Relaxed structures from a DFT study of the reaction TiCl4 → TiCl3* + Cl* (dissociative adsorption) on bare β-Ga2O3(010)

They can include metastable forms and reference structures, such as a clean host or a free molecule. Learned potentials proposed many of the starting structures, and made any amorphous part.

A slab (Cl4Ga48O72Ti), relaxed in r2SCAN+rVV10 with the first 40 atoms held:
125
Lattice="11.595 0 0 -2.9132 11.8541 0 0 0 27.5" pbc="T T F"
O 1.456 0.069 6.014
O 7.253 0.069 6.014
O 1.499 3.641 6.036
O 7.296 3.641 6.036
O 4.134 3.983 6
O 9.931 3.983 6
O -1.263 7.878 6
O 4.535 7.878 6
O 1.372 8.219 6.035
O 7.17 8.219 6.035
O 1.416 11.791 6.014
O 7.213 11.791 6.014
Ga 1.415 1.8 6.404
Ga 7.213 1.8 6.404
Ga -0.049 4.481 6.366
Ga 5.748 4.481 6.366
Ga 2.92 7.38 6.366
Ga 8.718 7.38 6.366
Ga 1.456 10.06 6.404
Ga 7.253 10.06 6.404
Ga 4.34 0.983 7.488
Ga 10.137 0.983 7.488
Ga 3.006 4.064 7.471
Ga 8.803 4.064 7.471
Ga -0.135 7.796 7.471
Ga 5.663 7.796 7.471
Ga -1.469 10.877 7.488
Ga 4.329 10.877 7.488
O 0.099 5.854 7.574
O 5.896 5.854 7.574
O 2.772 6.006 7.574
O 8.57 6.006 7.574
O 0.068 2.008 7.723
O 5.866 2.008 7.723
O 2.818 2.07 7.684
O 8.616 2.07 7.684
O 0.053 9.79 7.684
O 5.85 9.79 7.684
O 2.803 9.852 7.722
O 8.6 9.852 7.722
O 4.179 4.085 9.044
O 4.478 7.795 9.041
O 4.296 0.007 9.093
O 10.094 0.002 9.086
O 1.544 3.87 9.105
O 7.345 3.884 9.135
O 9.971 4.082 9.064
O -1.33 7.793 9.069
O 1.287 7.987 9.131
O 7.11 7.991 9.137
O -1.409 11.817 9.124
O 4.375 11.841 9.121
Ga 1.33 1.879 9.246
Ga 0.001 4.92 9.191
Ga 5.795 4.933 9.201
Ga 8.647 6.928 9.204
Ga 2.856 6.963 9.175
Ga 1.535 9.959 9.179
Ga 7.129 1.895 9.255
Ga 7.354 9.956 9.264
Ga 2.974 4.031 10.514
Ga 5.64 7.872 10.545
Ga 4.311 1.045 10.601
Ga 10.098 1.006 10.601
O 2.761 2.054 10.63
O 8.561 2.055 10.645
Ga 8.774 4.014 10.551
Ga -0.17 7.815 10.566
O 2.797 9.934 10.63
O 0.15 1.801 10.746
O 5.935 1.862 10.74
O 0 5.919 10.714
O 2.777 5.949 10.671
O 8.627 5.937 10.734
O 5.847 5.973 10.693
O 0.116 9.794 10.691
O 5.906 9.814 10.666
Ga -1.458 10.856 10.689
Ga 4.388 10.873 10.681
O 8.522 10.013 10.776
O 1.476 3.855 12.031
O 4.253 3.987 11.983
O 4.363 7.934 12.045
Ga 1.608 9.969 12.042
O 7.238 3.863 12.141
O 10.006 3.87 12.082
O -1.371 7.928 12.128
O 4.229 0.007 12.156
O 9.961 0.083 12.232
O 1.324 8.023 12.185
O 7.162 8.056 12.173
Ga 1.291 1.867 12.342
Ga -0.052 4.882 12.283
Ga 5.751 5.01 12.302
Ga 2.86 6.891 12.275
Ga 8.653 6.936 12.333
O -1.313 11.751 12.317
O 4.321 11.786 12.326
Ga 6.959 1.893 12.401
Ga 7.398 10.022 12.405
Ga 2.916 4.109 13.297
Ga 10.089 1.493 13.41
Ga 8.651 4.137 13.395
Ga 5.691 7.797 13.387
Ga -0.083 7.595 13.453
Ga 4.208 1.208 13.583
O 2.77 2.316 13.607
O 2.879 5.82 13.718
O 5.745 9.621 13.745
O 2.485 9.986 13.723
O 0.123 1.941 13.785
O 5.794 1.904 13.818
O 8.527 2.296 13.781
O -0.001 5.866 13.786
O 8.677 5.865 13.787
O 5.784 6.062 13.769
Ga -1.417 10.61 13.776
Ga 4.253 10.671 13.797
O 8.553 9.97 13.859
O -0.078 9.279 14.306
Cl 2.979 0.03 15.241
Ti 1.512 9.701 15.366
Cl 2.135 7.637 15.676
Cl 3.702 11.134 15.923
Cl 1.063 10.017 17.538

A slab (Cl4Ga48O72Ti), relaxed in r2SCAN+rVV10 with the first 40 atoms held:
125
Lattice="11.595 0 0 -2.9132 11.8541 0 0 0 27.5" pbc="T T F"
O 1.456 0.069 6.014
O 7.253 0.069 6.014
O 1.499 3.641 6.036
O 7.296 3.641 6.036
O 4.134 3.983 6
O 9.931 3.983 6
O -1.263 7.878 6
O 4.535 7.878 6
O 1.372 8.219 6.035
O 7.17 8.219 6.035
O 1.416 11.791 6.014
O 7.213 11.791 6.014
Ga 1.415 1.8 6.404
Ga 7.213 1.8 6.404
Ga -0.049 4.481 6.366
Ga 5.748 4.481 6.366
Ga 2.92 7.38 6.366
Ga 8.718 7.38 6.366
Ga 1.456 10.06 6.404
Ga 7.253 10.06 6.404
Ga 4.34 0.983 7.488
Ga 10.137 0.983 7.488
Ga 3.006 4.064 7.471
Ga 8.803 4.064 7.471
Ga -0.135 7.796 7.471
Ga 5.663 7.796 7.471
Ga -1.469 10.877 7.488
Ga 4.329 10.877 7.488
O 0.099 5.854 7.574
O 5.896 5.854 7.574
O 2.772 6.006 7.574
O 8.57 6.006 7.574
O 0.068 2.008 7.723
O 5.866 2.008 7.723
O 2.818 2.07 7.684
O 8.616 2.07 7.684
O 0.053 9.79 7.684
O 5.85 9.79 7.684
O 2.803 9.852 7.722
O 8.6 9.852 7.722
O 4.289 0 9.087
O 10.101 0.007 9.107
O 1.553 3.891 9.112
O 7.362 3.88 9.107
O 4.175 4.056 9.051
O 9.98 4.105 9.052
O -1.302 7.796 9.082
O 4.499 7.798 9.081
O 1.319 7.985 9.122
O 7.099 7.988 9.149
O -1.426 11.837 9.087
O 4.377 11.822 9.117
Ga 1.339 1.901 9.22
Ga 7.144 1.884 9.248
Ga 5.798 4.9 9.169
Ga 0.002 4.953 9.214
Ga 2.877 6.952 9.187
Ga 8.664 6.959 9.193
Ga 1.544 9.957 9.241
Ga 7.321 9.955 9.216
Ga 2.971 4.026 10.534
Ga 8.788 4.05 10.536
Ga 4.335 1.002 10.605
Ga 10.139 1.044 10.629
O 8.584 2.049 10.625
Ga 5.657 7.797 10.6
Ga -0.088 7.852 10.561
Ga -1.476 10.845 10.599
O 0.179 1.847 10.697
O 5.951 1.85 10.731
O 2.751 1.994 10.661
O 5.849 5.895 10.683
O 0.024 5.961 10.742
O 2.873 5.954 10.697
O 8.639 5.998 10.728
O 0.082 9.792 10.669
O 5.881 9.797 10.681
O 8.501 9.944 10.744
O 2.73 9.97 10.731
Ga 4.324 10.862 10.682
O 4.244 3.819 12.006
O 7.36 3.826 12.034
O 1.589 3.905 12.008
O 10.026 4 12.001
O 1.372 7.985 12.111
O 4.2 0.043 12.219
O 10.127 0.112 12.244
Ga 5.787 4.79 12.195
O 4.49 7.852 12.18
Ga 7.186 10.029 12.17
Ga 1.344 1.857 12.272
Ga 7.18 1.874 12.328
Ga 0.013 4.857 12.316
Ga 2.908 6.898 12.313
Ga 8.676 6.932 12.344
O 7.115 7.994 12.258
O -1.443 8.121 12.258
O -1.462 11.625 12.298
O 4.454 11.825 12.262
Ga 1.65 9.975 12.353
Ga -1.48 10.042 13.258
Ga 4.374 1.435 13.414
Ga 2.94 4.109 13.359
Ga 8.733 4.135 13.371
O 0.12 2.355 13.521
Ga 5.744 7.425 13.51
Ga 0.054 7.662 13.462
Ga 10.233 1.406 13.6
O 2.814 2.265 13.724
O 8.652 2.31 13.712
O 5.801 5.662 13.729
O 2.807 9.848 13.738
O 5.974 9.956 13.667
O 5.998 1.903 13.776
O 2.881 5.835 13.772
O 0 5.933 13.771
O 8.675 5.864 13.792
Ga 4.281 10.794 13.809
O 0.097 9.474 13.899
O 8.425 9.828 13.927
Ti 7.128 10.069 15.213
Cl 10.741 0.436 15.614
Cl 5.892 7.98 15.665
Cl 4.851 11.291 15.92
Cl 8.195 9.477 17.081

A slab (Cl4Ga48O72Ti), relaxed in r2SCAN+rVV10 with the first 40 atoms held:
125
Lattice="11.595 0 0 -2.9132 11.8541 0 0 0 27.5" pbc="T T F"
O 1.456 0.069 6.014
O 7.253 0.069 6.014
O 1.499 3.641 6.036
O 7.296 3.641 6.036
O 4.134 3.983 6
O 9.931 3.983 6
O -1.263 7.878 6.001
O 4.535 7.878 6.001
O 1.372 8.219 6.035
O 7.17 8.219 6.035
O 1.416 11.791 6.014
O 7.213 11.791 6.014
Ga 1.415 1.8 6.404
Ga 7.212 1.8 6.404
Ga -0.049 4.481 6.366
Ga 5.748 4.481 6.366
Ga 2.92 7.38 6.366
Ga 8.718 7.38 6.366
Ga 1.456 10.06 6.404
Ga 7.253 10.06 6.404
Ga 4.34 0.983 7.488
Ga 10.137 0.983 7.488
Ga 3.006 4.064 7.47
Ga 8.803 4.064 7.47
Ga -0.135 7.796 7.471
Ga 5.663 7.796 7.471
Ga -1.469 10.877 7.488
Ga 4.329 10.877 7.488
O 0.099 5.854 7.574
O 5.896 5.854 7.574
O 2.772 6.006 7.574
O 8.57 6.006 7.574
O 0.068 2.008 7.723
O 5.866 2.008 7.723
O 2.818 2.07 7.684
O 8.616 2.07 7.684
O 0.053 9.79 7.684
O 5.85 9.79 7.684
O 2.803 9.852 7.722
O 8.6 9.852 7.722
O 4.179 4.085 9.044
O 4.478 7.795 9.041
O 4.296 0.006 9.092
O 10.094 0.001 9.085
O 1.544 3.87 9.105
O 7.345 3.884 9.135
O 9.971 4.082 9.063
O -1.331 7.793 9.069
O 1.287 7.987 9.131
O 7.11 7.991 9.137
O -1.409 11.817 9.124
O 4.375 11.84 9.121
Ga 1.331 1.879 9.245
Ga 0.002 4.919 9.191
Ga 5.796 4.933 9.201
Ga 8.647 6.928 9.204
Ga 2.856 6.962 9.174
Ga 1.536 9.959 9.179
Ga 7.13 1.895 9.256
Ga 7.353 9.956 9.264
Ga 2.974 4.03 10.513
Ga 8.775 4.013 10.549
Ga 5.639 7.873 10.545
Ga 4.311 1.044 10.6
Ga 10.099 1.006 10.6
O 2.762 2.054 10.629
O 8.562 2.056 10.643
Ga -0.17 7.815 10.567
O 2.797 9.934 10.63
O 0.15 1.801 10.746
O 5.935 1.861 10.74
O -0.001 5.919 10.714
O 2.776 5.948 10.67
O 8.626 5.936 10.734
O 5.846 5.973 10.694
O 0.115 9.794 10.691
O 5.905 9.813 10.667
Ga -1.458 10.856 10.689
Ga 4.388 10.874 10.682
O 8.522 10.012 10.775
O 1.475 3.854 12.031
O 4.252 3.986 11.982
O 4.362 7.934 12.045
Ga 1.606 9.969 12.041
O 7.236 3.861 12.142
O 10.005 3.87 12.081
O -1.372 7.927 12.127
O 4.228 0.006 12.155
O 9.96 0.082 12.231
O 1.322 8.022 12.184
O 7.161 8.056 12.174
Ga 1.289 1.866 12.343
Ga -0.053 4.882 12.283
Ga 5.75 5.01 12.302
Ga 2.859 6.891 12.274
Ga 8.652 6.935 12.332
O -1.315 11.75 12.317
O 4.32 11.786 12.327
Ga 6.956 1.893 12.403
Ga 7.399 10.022 12.404
Ga 2.915 4.108 13.296
Ga 10.087 1.491 13.409
Ga 8.65 4.136 13.395
Ga 5.69 7.797 13.387
Ga -0.085 7.594 13.452
Ga 4.205 1.205 13.583
O 2.768 2.315 13.606
O 2.877 5.819 13.717
O 5.742 9.62 13.747
O 2.482 9.986 13.723
O 0.121 1.941 13.785
O 5.791 1.9 13.82
O 8.525 2.295 13.781
O -0.002 5.865 13.786
O 8.675 5.864 13.787
O 5.782 6.062 13.769
Ga -1.418 10.609 13.776
Ga 4.25 10.67 13.797
O 8.552 9.97 13.859
O -0.079 9.278 14.306
Cl 2.976 0.029 15.241
Ti 1.512 9.699 15.366
Cl 2.141 7.637 15.676
Cl 3.695 11.131 15.924
Cl 1.057 10.012 17.537

A slab (Cl4Ga48O72Ti), relaxed in r2SCAN+rVV10 with the first 40 atoms held:
125
Lattice="11.595 0 0 -2.9132 11.8541 0 0 0 27.5" pbc="T T F"
O 1.456 0.069 6.014
O 7.253 0.069 6.014
O 1.499 3.641 6.036
O 7.296 3.641 6.036
O 4.134 3.983 6
O 9.931 3.983 6
O -1.263 7.878 6
O 4.535 7.878 6
O 1.372 8.219 6.035
O 7.17 8.219 6.035
O 1.416 11.791 6.014
O 7.213 11.791 6.014
Ga 1.415 1.8 6.404
Ga 7.213 1.8 6.404
Ga -0.049 4.481 6.366
Ga 5.748 4.481 6.366
Ga 2.92 7.38 6.366
Ga 8.718 7.38 6.366
Ga 1.456 10.06 6.404
Ga 7.253 10.06 6.404
Ga 4.34 0.983 7.488
Ga 10.137 0.983 7.488
Ga 3.006 4.064 7.471
Ga 8.803 4.064 7.471
Ga -0.135 7.796 7.471
Ga 5.663 7.796 7.471
Ga -1.469 10.877 7.488
Ga 4.329 10.877 7.488
O 0.099 5.854 7.574
O 5.896 5.854 7.574
O 2.772 6.006 7.574
O 8.57 6.006 7.574
O 0.068 2.008 7.723
O 5.866 2.008 7.723
O 2.818 2.07 7.684
O 8.616 2.07 7.684
O 0.053 9.79 7.684
O 5.85 9.79 7.684
O 2.803 9.852 7.722
O 8.6 9.852 7.722
O 4.186 4.085 9.045
O 9.982 4.078 9.049
O -1.337 7.811 9.04
O 4.463 7.784 9.041
O 10.093 0.025 9.119
O 1.545 3.868 9.133
O 7.36 3.879 9.112
O 1.303 7.992 9.148
O 7.098 7.989 9.112
O -1.414 11.833 9.119
O 4.366 11.834 9.116
O 1.382 11.851 9.088
Ga 7.136 1.89 9.246
Ga 0.005 4.918 9.191
Ga 5.81 4.92 9.189
Ga 2.854 6.927 9.196
Ga 8.64 6.947 9.184
Ga 1.554 9.956 9.202
Ga 1.314 1.887 9.271
Ga 7.343 9.974 9.259
Ga 3.005 3.996 10.527
Ga 8.784 4.03 10.529
Ga -0.184 7.843 10.519
Ga 5.654 7.847 10.522
Ga 4.32 1.037 10.582
O 2.787 2.068 10.615
O 5.901 9.786 10.638
Ga 10.085 0.993 10.684
O 5.931 1.881 10.728
O 8.55 2.054 10.659
O 2.799 5.906 10.702
O 5.826 5.939 10.691
O 0.063 5.963 10.685
O 8.643 5.953 10.697
O 0.112 9.811 10.695
O 2.756 9.986 10.704
Ga 4.385 10.843 10.661
Ga -1.461 10.879 10.681
O 0.123 1.824 10.774
O 8.543 9.989 10.754
O 10.04 3.976 12.009
O 4.408 7.901 12.028
O 1.421 3.827 12.14
O 4.222 3.931 12.071
O 7.272 3.897 12.075
O -1.324 7.916 12.088
O 7.205 7.998 12.123
Ga 1.53 10.015 12.124
O 4.239 0.06 12.211
O 1.458 8.075 12.229
Ga 7.078 1.921 12.333
Ga -0.047 4.975 12.273
Ga 5.756 4.96 12.293
Ga 2.913 6.879 12.293
Ga 8.713 6.911 12.311
O 4.364 11.807 12.262
O 7.056 11.847 12.269
O -1.326 11.851 12.268
Ga 1.119 1.888 12.441
Ga 7.451 9.946 12.389
Ga 8.717 4.143 13.341
Ga 5.746 7.716 13.346
Ga 4.271 1.468 13.428
Ga 2.855 4.139 13.368
Ga -0.001 7.705 13.403
O 8.576 2.336 13.63
Ga 9.963 1.154 13.735
O 2.73 2.322 13.749
O 5.841 9.513 13.695
Ga -1.451 10.771 13.747
O 5.9 1.93 13.785
O 2.85 5.861 13.779
O 8.679 5.862 13.777
O 0.001 5.973 13.77
O 5.769 5.996 13.77
O 0.128 9.615 13.795
O 8.63 9.903 13.821
Ga 4.567 10.794 13.766
O 0.024 1.734 13.915
O 2.764 10.177 13.96
Ti 1.496 10.012 15.219
Cl 8.625 0.042 15.393
Cl -0.275 11.731 15.512
Cl 1.402 7.909 15.894
Cl 2.494 10.999 16.928

A slab (Cl4Ga48O72Ti), relaxed in r2SCAN+rVV10 with the first 40 atoms held:
125
Lattice="11.595 0 0 -2.9132 11.8541 0 0 0 27.5" pbc="T T F"
O 1.456 0.069 6.014
O 7.253 0.069 6.014
O 1.499 3.641 6.036
O 7.296 3.641 6.036
O 4.134 3.983 6
O 9.931 3.983 6
O -1.263 7.878 6.001
O 4.535 7.878 6.001
O 1.372 8.219 6.035
O 7.17 8.219 6.035
O 1.416 11.791 6.014
O 7.213 11.791 6.014
Ga 1.415 1.8 6.404
Ga 7.212 1.8 6.404
Ga -0.049 4.481 6.366
Ga 5.748 4.481 6.366
Ga 2.92 7.38 6.366
Ga 8.718 7.38 6.366
Ga 1.456 10.06 6.404
Ga 7.253 10.06 6.404
Ga 4.34 0.983 7.488
Ga 10.137 0.983 7.488
Ga 3.006 4.064 7.47
Ga 8.803 4.064 7.47
Ga -0.135 7.796 7.471
Ga 5.663 7.796 7.471
Ga -1.469 10.877 7.488
Ga 4.329 10.877 7.488
O 0.099 5.854 7.574
O 5.896 5.854 7.574
O 2.772 6.006 7.574
O 8.57 6.006 7.574
O 0.068 2.008 7.723
O 5.866 2.008 7.723
O 2.818 2.07 7.684
O 8.616 2.07 7.684
O 0.053 9.79 7.684
O 5.85 9.79 7.684
O 2.803 9.852 7.722
O 8.6 9.852 7.722
O 4.182 4.074 9.032
O 9.984 4.07 9.047
O 4.472 7.785 9.04
O 4.296 0.018 9.122
O 10.095 0.022 9.11
O 1.541 3.851 9.136
O 7.365 3.884 9.086
O -1.312 7.82 9.063
O 1.304 8.005 9.15
O 7.097 7.99 9.11
O -1.417 11.801 9.144
O 4.383 11.834 9.114
Ga 7.131 1.892 9.223
Ga 0.004 4.918 9.189
Ga 5.808 4.913 9.184
Ga 2.854 6.951 9.187
Ga 8.656 6.969 9.178
Ga 1.546 9.972 9.201
Ga 7.351 9.969 9.246
Ga 1.315 1.857 9.254
Ga 2.995 4.017 10.501
Ga 8.773 4.054 10.518
Ga 5.651 7.812 10.531
O 8.532 2.049 10.649
Ga -0.155 7.845 10.566
Ga 4.319 1.024 10.666
Ga 10.087 1.022 10.651
O 5.922 1.893 10.681
O 2.759 2.044 10.663
O 0.049 5.946 10.694
O 2.739 5.92 10.675
O 5.831 5.914 10.691
O 8.673 5.979 10.688
O 0.152 9.818 10.727
O 5.908 9.785 10.671
O 2.806 9.965 10.67
O 8.535 9.957 10.738
Ga -1.454 10.825 10.723
Ga 4.408 10.877 10.674
O 0.129 1.829 10.763
O 10.046 3.921 11.994
O 4.17 4.009 11.997
O 7.348 3.952 11.994
O 4.365 7.855 12.007
O -1.316 7.911 12.135
O 7.141 7.962 12.108
Ga 1.659 9.996 12.115
O 9.889 0.004 12.201
O 1.434 3.783 12.162
Ga -0.04 4.906 12.244
O 1.383 8.068 12.244
O 4.298 0.041 12.3
Ga 1.329 1.858 12.297
Ga 7.083 1.975 12.254
Ga 5.76 4.892 12.297
Ga 2.862 6.85 12.288
Ga 8.692 6.941 12.3
Ga 7.324 9.917 12.299
O -1.282 11.82 12.277
O 4.297 11.819 12.3
Ga 8.732 4.176 13.323
Ga 5.681 7.661 13.349
Ga 2.898 4.097 13.375
O 5.824 2.376 13.515
Ga -0.051 7.545 13.462
Ga 9.857 1.106 13.695
Ga 4.388 1.37 13.662
O 2.779 2.261 13.726
O 8.581 2.373 13.652
O 5.719 9.459 13.688
O 8.463 9.959 13.735
O 0.003 5.815 13.784
O 2.822 5.833 13.776
O 5.768 5.943 13.766
O 8.697 5.889 13.767
Ga 4.425 10.707 13.762
O 0.064 1.321 13.884
O 2.635 10.054 13.901
Ga -2.14 11.397 13.878
O 0.25 8.96 14.568
Ti 1.356 10.072 15.285
Cl 8.555 0.004 15.35
Cl 4.997 0.509 15.734
Cl -0.836 11.374 15.709
Cl 2.239 9.092 17.022
